Calculations on arsenic replacing germanium in rutile germanium oxide [#136] (charge 0, spin 1/2, about D2h symmetry, nucleus: Ge with 6 O at 1.86 to 1.91 Å, 3.45 Å from the atom with the most spin, mean of 4 alike) with DD-PBE0 on HSE06 geometries (remark: this charge is never the stable one; the isotropic part lacks core polarization) yield an isotropic ⁷³Ge hyperfine constant of -16.5 MHz and a ⁷³Ge dipolar hyperfine constant T (A∥ = a$_{iso}$ + 2T) of -0.26 MHz. With r2SCAN on HSE06 geometries, we obtain for substitutional manganese in germanium-I (at the measured lattice, charge -2, spin 5/2, about Td symmetry, nucleus: Ge with 4 Ge at 2.44 to 2.45 Å, 8.0 Å from the atom with the most spin, mean of 12 alike) (remark: the isotropic part lacks core polarization) an isotropic ⁷³Ge hyperfine constant of -0.91 MHz and a ⁷³Ge dipolar hyperfine constant T (A∥ = a$_{iso}$ + 2T) of -0.04 MHz. Calculations on Hg on Si's site in zinc-blende SiGe [F-43m] (an ordered alloy, charge -1, spin 1/2, about Cs symmetry, nucleus: Ge with 3 Si at 2.36 to 2.39 Å and 1 Hg at 2.51 Å, 4.1 Å from the atom with the most spin, mean of 2 alike) with DD-PBE0 on HSE06 geometries (remark: sensitive to the k-mesh; the isotropic part lacks core polarization) yield an isotropic ⁷³Ge hyperfine constant of -2.64 MHz and a ⁷³Ge dipolar hyperfine constant T (A∥ = a$_{iso}$ + 2T) of -2.06 MHz. With PBEsol on HSE06 geometries, we obtain for the oxygen-germanium pair (O$_{C}$–Ge$_{C}$) in C (carbon) [#227] (charge +1, spin 1/2, about Cs symmetry, nucleus: Ge with 1 O at 1.77 Å and 3 C at 1.77 to 1.78 Å, part of the defect, 2.73 Å from the atom with the most spin) (remark: the isotropic part lacks core polarization) an isotropic ⁷³Ge hyperfine constant of 0.62 MHz and a ⁷³Ge dipolar hyperfine constant T (A∥ = a$_{iso}$ + 2T) of -0.61 MHz. With DD-PBE0 on HSE06 geometries, we obtain for the magnesium-germanium pair (Mg$_{Al}$–Ge$_{Al}$) in wurtzite aluminum nitride [#186] (charge -1, spin 1/2, about C1 symmetry, nucleus: Ge with 4 N at 1.90 to 2.00 Å, part of the defect and with the most spin) (remark: this charge is never the stable one; the isotropic part lacks core polarization) an isotropic ⁷³Ge hyperfine constant of -516 MHz and a ⁷³Ge dipolar hyperfine constant T (A∥ = a$_{iso}$ + 2T) of -9.25 MHz.